First-principles data

[DFT-PBEsol] LiTaO3 (Cmcm), (100) surface, 6.6 Å film: calculated smallest valence-to-conduction band gap at the same k-point = 4.290 eV [lab value: bulk LiTaO3 (R3c): smallest direct gap = 4.9 eV (298 K)]
[DFT-PBE] cubic diiridium phosphide (Ir2P) (Fm-3m), (111) slab, 19.4 Å slab: ⟨d_NN⟩ = 2.406 angstrom, film thickness (nucleus to nucleus) = 17.54 angstrom, minimum distance between any two atoms = 2.388 angstrom
[optB88-vdW] monoclinic Ca2Ti2MnO8 (C2/m), (110) slab, 15.6 Å slab: VBM depth below vacuum = 5.46 eV
[DFT-PBE] orthorhombic ordered Hf0.5Ti0.5Si2 (F222), (110) slab, 4.3 Å slab: ⟨d_NN⟩ = 2.476 angstrom, film thickness (nucleus to nucleus) = 3.104 angstrom, minimum distance between any two atoms = 2.406 angstrom
[DFT-PBEsol] Ga3Al3As3SbP2 (P31m), Zn substituting for Ga, 1 in 9 (remark: doubtful): substitution energy E_sub = 0.72 eV
[DFT-PBEsol] tetragonal In2AlSb3 (I-4m2), (100) slab, 9.1 Å slab: CBM depth below vacuum = 3.97 eV
[PET-OMAD-S (machine-learned potential)] orthorhombic NiGe (Pnma), (010) surface, 3.5 Å film: surface energy γ = 1.49 J/m²
[DFT (LDA)] monoclinic TiSn3S6Se2 (Cm), P atom occupying a S lattice site (site 4 of 4), site fraction 1/12: calculated largest E_g near the Fermi energy = 0.220 eV, calculated E_LUMO − E_HOMO = 0.000 eV
[rigid-ion Morse (force field)] rhombohedral ordered MgSi0.5Ge0.5O3 (R3): θ_D from the mean sound velocity = 714.0 K
[r²SCAN+rVV10] monoclinic RuNiGe2 (P21), (100) slab, 9.5 Å slab: vacuum work function = 4.50 eV
[PBE+D3(BJ)] rhombohedral ordered Mg0.75Zn0.25O (R-3m), (11-20) slab, 6.0 Å slab: CBM depth below vacuum = 3.03 eV
[DFT (LDA)] BiSbSe3 (R3m), sheet, 2 layers (remark: doubtful): CBM depth below vacuum = 5.28 eV
[PW91] Au2CuIn (P4/mmm), neutral In-on-Au antisite, under +1% of biaxial strain in the (001) plane, 32-atom cell, from the pure elements (remark: doubtful: it includes the strain energy of another functional's geometry): E_f = 0.66 eV
[DFT-PBEsol] monoclinic ordered Ge1.5Si1.5N4 (Pm), In atom occupying a Ge lattice site (site 2 of 3), site fraction 1/6 (remark: doubtful: the moment doesn't fit the electron count, so bands are partly filled on this k-mesh): net spin magnetization integrated over the cell = 0.676 Bohr magnetons, maximum local spin moment = 0.163 Bohr magnetons
[rigid-ion Morse (force field)] wurtzite magnesia (P63mc), (11-20) slab, 9.9 Å slab: surface energy γ = 1.28 J/m² [lab value: MgO (Fm-3m): mean surface energy = 1 J/m² (298 K)]
[DFT-PBEsol] rhombohedral ordered Zr0.5Ti0.5N (R-3m), (11-20) slab, 4.7 Å slab (remark: doubtful): density of electronic states g(E) within roughly 0.2 eV on either side of the Fermi level = 0.526 states/eV per atom
[PET-OMAD-S+D3(BJ) (machine-learned potential)] cubic ordered CdSe0.25S0.75 (P-43m): Voigt–Reuss–Hill shear modulus = 14.66 GPa, isotropic Young's modulus in the Voigt–Reuss–Hill (VRH) scheme = 40.79 GPa, E_mix (ref. CdSe and CdS, both F-43m) = 3.548 meV per atom, ν (Hill average) = 0.392, longitudinal acoustic velocity (polycrystalline average) = 3.968 km s⁻¹, shear sound speed (polycrystalline) = 1.674 km s⁻¹
[DFT-PBE] cubic MnZn (Pm-3m), (110) slab, 10.4 Å slab: density of electronic states g(E) within roughly 0.2 eV on either side of the Fermi level = 0.757 states/eV per atom, spin polarization P close to the Fermi level = -58.37 %, maximum local spin moment = 3.346 Bohr magnetons
[rigid-ion Morse (force field)] tetragonal Sr2ZrSnO6 (P4/mbm), (100) slab, 8.7 Å slab: surface energy γ = 1.76 J/m²
[PET-OMat-S (machine-learned potential)] hexagonal MgLaTl (P-62m): heat of formation = -0.38 eV atom⁻¹
[HSEsol] bismuth(III) telluride (Bi2Te3), sheet: calculated largest E_g near the Fermi energy = 1.320 eV, calculated E_LUMO − E_HOMO = 1.320 eV
[DFT (LDA)] monoclinic YCI (C2/m), Sc atom occupying an Y lattice site, Sc doping level: 25%: density of electronic states g(E) within roughly 0.4 eV on either side of the Fermi level = 0.267 states/eV per atom
[DFT-r2SCAN] trigonal ordered PbGe2.5Si2.5 (P3m1): lattice parameter along the a axis = 4.088 angstrom, c lattice constant = 20.10 angstrom
[DFT (LDA)] CuAl3 (C2/m), neutral Cu-on-Al antisite (next to 9 Al and 3 Cu), 48-atom cell: density of electronic states g(E) within roughly 0.4 eV on either side of the Fermi level = 0.332 states/eV per atom
[r²SCAN+SOC] hexagonal LaThRu6B4 (P6/mmm): volume = 13.5 Å³ per atom
[DFT-PBE] rhombohedral ordered Mg0.5Cd0.5Te (R3m), (11-20) slab, 9.3 Å slab: surface energy γ = 0.25 J/m²
[DFT-PBE] Pb3CdTe4 (C2/m), (100) surface, 21.9 Å film: CBM depth below vacuum = 3.54 eV
[DFT-r2SCAN] monoclinic YSc3AlN5 (Cm), neutral N interstitial, cell size N_atoms = 50: calculated largest E_g near the Fermi energy = 0.221 eV, calculated E_LUMO − E_HOMO = 0.221 eV
[DFT-PBEsol] monoclinic CoIr2 (C2/c), (001) slab, 6.5 Å slab (remark: doubtful): maximum local spin moment = 1.475 Bohr magnetons
[DFT-PBEsol] trigonal AgIn (P3m1): avg. Fermi velocity v_F = 9.409 10⁵ m/s
[PBE+D3(BJ)] Pt3SSe5 (P31m): heat of formation = -0.39 eV atom⁻¹
[DFT-HSE06] hexagonal gadolinium(III) chloride: net magnetic moment μ = 1.75 Bohr magnetons per atom [lab value: saturation moment per atom = 1.75 μB]